Within r2SCAN+rVV10, C5H9NOS [P21/c] is found to have a zz component of the O electric-field-gradient tensor in its principal axis system of 15.9 ×10²¹ V/m², an O quadrupolar asymmetry parameter ηQ of 0.64, an abs(CQ) for O of 9.86 MHz, a highest NQR transition frequency for O of 2.77 MHz, a zz component of the N electric-field-gradient tensor in its principal axis system of -7.10 ×10²¹ V/m² and a N quadrupolar asymmetry parameter ηQ of 0.31. the rhodium iridium antimonide RhIrSb6 [C2/m, no. 12] was studied in r2SCAN+rVV10, where its zz component of the Rh electric-field-gradient tensor in its principal axis system equals -2.30 ×10²¹ V/m² and its Rh quadrupolar asymmetry parameter ηQ equals 0.05. the Sc-Rh-Sn compound Sc8RhSn2 [Immm, no. 71] was studied in r2SCAN meta-GGA, where its zz component of the Rh electric-field-gradient tensor in its principal axis system equals -12.2 ×10²¹ V/m², its Rh quadrupolar asymmetry parameter ηQ equals 0.57, its zz component of the Sn electric-field-gradient tensor in its principal axis system equals -3.70 ×10²¹ V/m² and its Sn quadrupolar asymmetry parameter ηQ equals 0.57. O6PdSb2 [P-31m, no. 162] was studied in r2SCAN meta-GGA, where its zz component of the Sb electric-field-gradient tensor in its principal axis system equals 6.44 ×10²¹ V/m², its Sb quadrupolar asymmetry parameter ηQ equals 0.00, its abs(CQ) for Sb equals 84.6 MHz, its highest NQR transition frequency for Sb equals 25.4 MHz, its zz component of the O electric-field-gradient tensor in its principal axis system equals -11.7 ×10²¹ V/m² and its O quadrupolar asymmetry parameter ηQ equals 0.23. AgSb2TeSe3 [R-3m] was studied in r2SCAN+rVV10, where its zz component of the Ag electric-field-gradient tensor in its principal axis system equals 6.50 ×10²¹ V/m², its Ag quadrupolar asymmetry parameter ηQ equals 0.00, its zz component of the Te electric-field-gradient tensor in its principal axis system equals 10.3 ×10²¹ V/m², its Te quadrupolar asymmetry parameter ηQ equals 0.00, its zz component of the Se electric-field-gradient tensor in its principal axis system equals 4.42 ×10²¹ V/m² and its Se quadrupolar asymmetry parameter ηQ equals 0.48. Within r2SCAN+rVV10, C18H15Cl2NO3 [P-1, no. 2] is found to have a zz component of the N electric-field-gradient tensor in its principal axis system of -8.11 ×10²¹ V/m², a N quadrupolar asymmetry parameter ηQ of 0.03, an abs(CQ) for N of 4.01 MHz and a highest NQR transition frequency for N of 3.04 MHz. Within r2SCAN meta-GGA, Li3Pu3TaS8 [R-3m] is found to have a zz component of the Li electric-field-gradient tensor in its principal axis system of -0.03 ×10²¹ V/m², a zz component of the Ta electric-field-gradient tensor in its principal axis system of -6.83 ×10²¹ V/m², a Ta quadrupolar asymmetry parameter ηQ of 0.00, an abs(CQ) for Ta of 524 MHz and a highest NQR transition frequency for Ta of 112 MHz. the Mg-Ga compound MgGa [Pmma, no. 51] was studied in r2SCAN meta-GGA, where its zz component of the Mg electric-field-gradient tensor in its principal axis system equals 0.28 ×10²¹ V/m², its Mg quadrupolar asymmetry parameter ηQ equals 0.80, its abs(CQ) for Mg equals 1.34 MHz, its highest NQR transition frequency for Mg equals 0.367 MHz, its zz component of the Ga electric-field-gradient tensor in its principal axis system equals -1.84 ×10²¹ V/m² and its Ga quadrupolar asymmetry parameter ηQ equals 0.22.